Calculated properties

Compound	Symmetry	System	Functional	Result
(11-20) rhombohedral ordered In0.5Al0.5As0.5Sb0.5 surface	No. 160	4.4 Å thin film	GGA-PBE	nearest-neighbor distance averaged over all atoms 2.542 angstrom; vertical distance between the film's topmost and bottommost nuclei 2.847 angstrom; minimum distance between any two atoms 2.454 angstrom
GaAlN2	Pmc21	Ge substituting for Ga, 1 in 8	RPBE	computed widest band gap in the vicinity of the Fermi level 2.755 eV; computed occupied-unoccupied gap 0.000 eV